{"formula": "bare Cu(111) vs. a-HfO2 (6.7 OH/nm²)", "case": "initial uptake of HfCl4 after the inhibitor (dimethylamino)trimethylsilane (100 Pa; a full layer wherever it stays), precursor pressure of 10 Pa", "xc": "transition-state theory on optB88-vdW//r2SCAN+rVV10 (no better than guessing on published processes)", "remark": "r2SCAN+rVV10 missed its lab check on sticking probabilities; first steps on ideal surfaces, not a film's selectivity; one patch of a glass that a learned potential made; the limits are for a further step that takes 1 s or no time; this approach missed its lab check on selectivity; uptake on HfO2 may be too high", "lower bound on the base-10 logarithm of the uptake rate on Cu(111) relative to HfO2 at 150 °C": -8.1, "lower bound on the base-10 logarithm of the uptake rate on Cu(111) relative to HfO2 at 250 °C": -9.6, "upper limit of log10(R_Cu(111)/R_HfO2) for uptake at 150 °C": 2.8, "upper limit of log10(R_Cu(111)/R_HfO2) for uptake at 250 °C": 3.4}